Calculated properties

the Bethe-Salpeter equation for an X-ray absorption spectrum (on r²SCAN's bands) gives monoclinic Ho<sub>2</sub>O<sub>2</sub>(SO<sub>4</sub>) [#15] (remark: at one of O's 3 sites) a X-ray absorption cross section at the first maximum of the oxygen K edge from the Bethe–Salpeter equation of 2.64 Mb.
the Bethe-Salpeter equation for an X-ray absorption spectrum (on r²SCAN's bands) gives orthorhombic barium cadmium oxide (BaCdO<sub>2</sub>) [#62] (remark: at one of O's 2 sites) a X-ray absorption cross section at the first maximum of the oxygen K edge from the Bethe–Salpeter equation of 1.33 Mb.
the Bethe-Salpeter equation for an X-ray absorption spectrum (on r²SCAN's bands) predicts that coesite (SiO<sub>2</sub>) (remark: at one of O's 5 sites) has a X-ray absorption cross section at the first maximum of the oxygen K edge from the Bethe–Salpeter equation of 2.53 Mb.
the Bethe-Salpeter equation for an X-ray absorption spectrum (on r²SCAN's bands) predicts that tetragonal potassium copper oxide (KCuO) [#139] has a X-ray absorption cross section at the first maximum of the oxygen K edge from the Bethe–Salpeter equation of 2.14 Mb.
the Bethe-Salpeter equation for an X-ray absorption spectrum (on r²SCAN's bands) gives trigonal ZrGe<sub>2</sub>O<sub>6</sub> [#162] a X-ray absorption cross section at the first maximum of the oxygen K edge from the Bethe–Salpeter equation of 1.14 Mb.
the Bethe-Salpeter equation for an X-ray absorption spectrum (on r²SCAN's bands) predicts that rhombohedral strontium dysprosium rhodium oxide (Sr<sub>3</sub>DyRhO<sub>6</sub>) [#167] has a X-ray absorption cross section at the first maximum of the oxygen K edge from the Bethe–Salpeter equation of 1.70 Mb.
the Bethe-Salpeter equation for an X-ray absorption spectrum (on r²SCAN's bands) predicts that triclinic Pr<sub>2</sub>MoB<sub>2</sub>O<sub>9</sub> [#2] (remark: at one of O's 9 sites) has a X-ray absorption cross section at the first maximum of the oxygen K edge from the Bethe–Salpeter equation of 1.49 Mb.
the Bethe-Salpeter equation for an X-ray absorption spectrum (on r²SCAN's bands) predicts that monoclinic ZnH<sub>2</sub>Se<sub>2</sub>O<sub>8</sub> [#14] (remark: at one of O's 4 sites) has a X-ray absorption cross section at the first maximum of the oxygen K edge from the Bethe–Salpeter equation of 3.18 Mb.